gas-phase ligand exchange Hf(N(CH3)2)4 + BH3 → HfH(N(CH3)2)3 + BH2N(CH3)2 by transition-state theory with Eckart tunneling on r2SCAN-D4//ωB97X-D3(BJ) (remark: not checked against measurements; in ωB97M-V at 300 °C it's limited by collisions, so only an upper bound; overstated, as the saddle lies below the reactants; the pair may be trapped as a complex) -> log10 of the rate constant in cm³ molecule⁻¹ s⁻¹ (100 °C, high-pressure limit) -9.2, log10 of the rate constant in cm³ molecule⁻¹ s⁻¹ (200 °C, high-pressure limit) -9.2, log10 of the rate constant in cm³ molecule⁻¹ s⁻¹ (300 °C, high-pressure limit) -9.1, log10 of the rate constant in cm³ molecule⁻¹ s⁻¹ (400 °C, high-pressure limit) -9.1
a-InZnO (In:Zn = 1:1), O atom (bonded to 2 In and 2 Zn; 3.41 Å from the defect) at an O vacancy holding one H (charge +1; as H on metal; the missing O was bonded to 1 In and 3 Zn; nearest metals Zn at 1.9 Å, In at 1.9 Å, Zn at 2.1 Å, Zn at 2.6 Å and Zn at 3.3 Å) by LAK on r2SCAN geometries (remark: such values missed their lab check; a learned potential made the glass) -> quadrupole coupling C_Q of ¹⁷O 1.29 MHz